Simulation summary

r²SCAN+rVV10 predicts that the band of the symmetric C-H stretch of CH2 bonded to C and O (3 modes per cell) at the reacting site after the step O-H* + Hf(OEt)4 → O-Hf(OEt)3* + EtOH on α-cristobalite SiO2(101) surface with 4.9 single silanol groups per nm² (1.6 nm² surface cell) (remark: such values missed their lab check in r2SCAN+rVV10; the product may have lower forms) has an ω_harm (lowest mode of the band) of 2979 cm^-1 and a highest harmonic frequency in the band of 2983 cm^-1.